beta-pyrochlore CsOs2O6 was studied in MACE-MPA-0 (machine-learned potential), where its ΔHf equals -1.38 eV per atom. Within DFT (PBEsol), fluorite-type PtGa2 (Fm-3m) is found to have a ΔHf of -0.60 eV per atom. Within PBE+U, Rb6TiVO7 (No. 7) is found to have a ΔHf of -2.30 eV per atom. Ga7P6As (Imm2) was studied in DFT-LDA (remark: doubtful: it includes the strain energy of another functional's geometry), where its ΔHf equals -0.37 eV per atom. Within MACE-MPA-0+D3(BJ) (machine-learned potential), Sr3O2Te (No. 164) is found to have a ΔHf of -2.37 eV per atom. Within AM05, HfTi2VN4 (No. 10) (remark: doubtful) is found to have a ΔHf of -1.87 eV per atom. WAl5 (No. 182) was studied in r2SCAN meta-GGA, where its ΔHf equals -0.19 eV per atom. Within DFT (PBEsol), In5PAsSb3 (No. 160) is found to have a ΔHf of -0.08 eV per atom. Ta2HfSi6 (C222) was studied in DFT (PBE), where its ΔHf equals -0.49 eV per atom. TaNbN (No. 156) was studied in DFT (PBEsol), where its ΔHf equals -0.96 eV per atom. MnFePtNi9 (No. 38) was studied in DFT (PBEsol), where its ΔHf equals -0.06 eV per atom. Within r2SCAN+rVV10, Mn2PCl (No. 8) (remark: doubtful: it includes the strain energy of another functional's geometry) is found to have a ΔHf of -0.28 eV per atom. ScRh6C2Se2 (No. 6) was studied in DFT (PBE) (remark: doubtful: it includes the strain energy of another functional's geometry), where its ΔHf equals -0.14 eV per atom. Within r2SCAN+SOC, Pb4HgSnTe6 (No. 164) (remark: doubtful: it includes the strain energy of another functional's geometry) is found to have a ΔHf of -0.32 eV per atom. ordered Zr0.5Ti0.5S2 (No. 4) was studied in SevenNet-0 (machine-learned potential), where its ΔHf equals -1.27 eV per atom. HgZnSeTe (R3m) was studied in PBE+D3, where its ΔHf equals -0.16 eV per atom.